DFT results

an isolated Co adatom on the bare MgO(100) surface was studied in r2SCAN+rVV10 (remark: this method missed its lab check on metal adatoms), where its adatom adsorption energy, E_ads = E(slab+atom) − E(slab) − E(atom) equals -1.596 eV.